When Be₂Fe₂LuMn (space group Cmmm, #65) is calculated with PBE, the maximum local magnetic moment is 2.25 μ_B, the net magnetization is 0.70 T, the spin polarization ratio at the Fermi energy (absolute value) is 12 % and the energy change from FM to the most stable non-FM ordering is 6 meV per magnetic atom.

When 2H-NbSe₂ (space group P6₃/mmc, #194) is calculated with r2SCAN (remark: the magnetic order is undecided), the maximum local magnetic moment is 0.56 μ_B, the net magnetization is 0.15 T, the spin polarization ratio at the Fermi energy (absolute value) is 64 % and the energy change from FM to the most stable non-FM ordering is 1 meV per magnetic atom.

When NbSeTe (space group P3m1, #156) is calculated with r2SCAN (remark: the magnetic order is undecided), the maximum local magnetic moment is 0.33 μ_B, the net magnetization is 0.00 T, the spin polarization ratio at the Fermi energy (absolute value) is 0.0 % and the energy change from FM to the most stable non-FM ordering is 0.0 meV per magnetic atom.

When Li₂MgSb (space group F4̄3m, #216) is calculated with r2SCAN (remark: the magnetic order is undecided), the maximum local magnetic moment is 0.17 μ_B, the net magnetization is 0.10 T and the spin polarization ratio at the Fermi energy (absolute value) is 28 %.